Simulation summary

Calculations on C substituting for N (site 5 of 6) in InAlN2 (P3m1) (16.7% C) with HSE06 (remark: doubtful) yield a total magnetization of the cell of 0.120 μ_B and a largest local spin magnetic moment μ_spin of 0.065 μ_B. Calculations on substitutional As on the P site (site 4 of 5) in trigonal tantalum tungsten molybdenum phosphide (TaWMo3P5) (P3m1) (substituted fraction x = 1/20) with LDA yield a ΔE_sub of 1.00 eV. With RPBE, we obtain for L12 TaCo3 (Pm-3m) a D(E) averaged from about 0.2 eV below to about 0.2 eV above EF of 0.885 states/eV per atom and a mean Fermi velocity ⟨vF⟩ of 2.704 10⁵ m/s. Calculations on a neutral B interstitial defect in tetragonal VIr (32-atom simulation cell, +0.75% equibiaxial strain parallel to (001)) with PBEsol yield a maximum change in position of a host atom of 0.361 angstrom.